First-principles data

Li3Ba2NbN4 (C2/c) by DFT-HSE06 → computed bandgap 3.45 eV
rhombohedral Pt3Zn2 (10-11) surface (R-3m, rhombohedral), film thickness 4.8 Å by DFT-PBEsol → computed bandgap 0.00 eV
orthorhombic Pd4Cu5 (001) surface (Immm, orthorhombic), film thickness 10.6 Å by DFT-PBEsol → computed bandgap 0.00 eV
InAuZrTe3, (010) surface slab, around 8 Å in thickness, indices relative to the ordered structure's axes, outermost In exchanged for Ag by DFT-HSE06 → computed bandgap 0.00 eV
orthorhombic Pd3Hg4 (Immm, orthorhombic) by DFT-r2SCAN → computed bandgap 0.00 eV
Sc6As2Se3S (C2) by DFT-PBEsol → computed bandgap 0.00 eV
monoclinic YFeF6 (C2/m, monoclinic) by DFT-HSE06 → computed bandgap 5.07 eV
Ag2In, (101) surface slab, film thickness ~8 Å, {610}-oriented with respect to the parent cubic axes by HISS → computed bandgap 0.00 eV
CuInS2, (010) surface slab, film thickness ~8 Å, plane indexed on the ordered lattice by BLYP → computed bandgap 0.75 eV
trigonal HfSeTe (P-3m1, trigonal), nanosheet, 1 ML by vdW-DF2 (remark: doubtful: the gap is so narrow that the bands may be crossed or inverted) → computed bandgap 0.11 eV
orthorhombic SrLaSi3 (Cmcm, orthorhombic) by DFT-HSE06 → computed bandgap 0.00 eV
tetragonal TiWCu (100) surface (P4/nmm, tetragonal), film thickness 7.8 Å by vdW-DF → computed bandgap 0.00 eV
Sc4PdZnGa2 (R-3m), (11-20) surface, 9.3 Å film by DFT-r2SCAN → computed bandgap 0.00 eV
tetragonal LaAgOSe (100) surface (P4/nmm, tetragonal), film thickness 8.2 Å by DFT-HSE06 → computed bandgap 1.81 eV
tetragonal FePdP (100) surface (P4/nmm, tetragonal), film thickness 9.0 Å by DFT-PBEsol → computed bandgap 0.00 eV
tetragonal IrPd3 (100) surface (I4/mmm, tetragonal), film thickness 5.8 Å by vdW-DF-cx → computed bandgap 0.00 eV